Compound  Symmetry  Theory  Result
Pd₄Mg₃Al  I4/mmm  r²SCAN+SOC  formation energy -0.78 eV per atom
Ta₈Ir  I4/mmm  r2SCAN  density 17.33 g/cm³; mean distance to the nearest neighbour 2.815 Å; lattice constant a 9.727 Å; lattice constant c 3.321 Å; mean distance from the Ta site to its 8 nearest neighbours 2.834 Å